Formula, System, Theory, Remark, "ε(-1/-2) − E_VBM, 4H-SiC [eV]", Energy of the 4H-SiC CBM above the -1/-2 transition level [eV], -1/-2 CTL referenced to the VBM of amorphous SiO2 [eV], (-1/-2) charge transition level below the CBM of amorphous SiO2 [eV]
O_i near SiO2/4H-SiC on the polar (0001) and (0001̄) faces (model 3), "4.6 Å into the 4H-SiC from interface 1, the Si face, (0001), of 4H-SiC against SiO2, bonded to 1 C + 1 Si at charge 0, bonded to 3 Si at charge -2", HSE06, one site in one model; a metastable level; this method missed its lab check, 2.14, 1.00, 4.60, 2.87